DFT results

| Compound | Space group | Method | Remark | Magnetic moment [μB/atom] |
|---|---|---|---|---|
| NbMoSn2 | P-1 | DFT-r2SCAN | - | 0.00 |
| Sc2HfN | C2/m | DFT-r2SCAN | the magnetic order is undecided | 0.15 |
| MnFeGa2 | P4/mmm, tetragonal | DFT-r2SCAN | - | 0.00 |
| FeCoP | P-62m, hexagonal | DFT-r2SCAN | the magnetic order is undecided | 0.74 |
| Ru2P2S | Pnnm, orthorhombic | r2SCAN+rVV10 | - | 0.00 |
| Co2IrO4 | Pnnm | r2SCAN+U | - | 0.00 |
| Sr2Ga3Si4 | P21/m | DFT-r2SCAN | - | 0.00 |
| eitelite Na2Mg(CO3)2 | - | DFT-HSE06 | - | 0.00 |